DFT results

* cubic TiCu3S4 (space group P-43m), neutral titanium vacancy, 32-atom cell, from the pure elements: PET-OMat-S (machine-learned potential) defect formation enthalpy ΔH_f 5.9 eV
* triclinic Hf2Zr2C3 (space group P-1), neutral zirconium vacancy, 28-atom cell, from the pure elements: r2SCAN+rVV10 defect formation enthalpy ΔH_f 5.8 eV
* tetragonal Zr4N3 (space group I4/mmm), neutral nitrogen interstitial, 35-atom cell, N-rich: DFT-HSE06 (remark: doubtful: it includes the strain energy of another functional's geometry) defect formation enthalpy ΔH_f -4.0 eV
* tetragonal CrNi3 (space group P4/mmm), neutral nickel vacancy (next to 12 Ni), 36-atom cell, Cr-rich: MACE-MPA-0 (machine-learned potential) defect formation enthalpy ΔH_f 1.4 eV
* orthorhombic BeZnS2 (space group Pna21), neutral zinc vacancy, 32-atom cell, from the pure elements: DFT-PBEsol defect formation enthalpy ΔH_f 4.3 eV
* hexagonal ordered TiW0.5Mo0.5Te4 (space group P-6m2), neutral tellurium antisite on the tungsten site, 48-atom cell, from the pure elements: MACE-MPA-0 (machine-learned potential) (remark: doubtful: it includes the strain energy of another functional's geometry) defect formation enthalpy ΔH_f 1.8 eV
* hexagonal LaBr3 (space group P63/m), neutral bromine vacancy, 24-atom cell, Br-rich: SevenNet-l3i5 (machine-learned potential) defect formation enthalpy ΔH_f 2.4 eV
* monoclinic NiCu5Al4 (space group Cm), neutral aluminum vacancy (next to 2 Al, 8 Cu and 1 Ni), 30-atom cell, from the pure elements: DFT-HSE06 (remark: doubtful: it includes the strain energy of another functional's geometry) defect formation enthalpy ΔH_f 2.1 eV
* trigonal Zr10Ga6C (space group P-31m), neutral zirconium vacancy (site 2 of 3), 34-atom cell, from the pure elements: DFT-r2SCAN defect formation enthalpy ΔH_f 2.6 eV
* orthorhombic Hf2Ta2C3N (space group Pmmm), neutral carbon antisite on the nitrogen site, 32-atom cell, from the pure elements: DFT-HSE06 (remark: doubtful: it includes the strain energy of another functional's geometry) defect formation enthalpy ΔH_f 1.0 eV
* tetragonal La4Cu2O (space group I4/mmm), neutral oxygen vacancy, 35-atom cell, from the pure elements: r2SCAN+D4 defect formation enthalpy ΔH_f 6.9 eV
* SrSnO3 (space group C2221), neutral O interstitial, 40-atom cell, from the pure elements: SCAN+rVV10 (remark: doubtful: it includes the strain energy of another functional's geometry) defect formation enthalpy ΔH_f 0.0 eV